Crystal	Symmetry	Theory	Inverse screening length [Å⁻¹]
calcite-type gallium borate	R-3c, rhombohedral	a fit to the RPA's screening (on r2SCAN's bands)	1.54
monoclinic Fr2GeO3	C2/m, monoclinic	a fit to the RPA's screening (on r2SCAN's bands)	1.29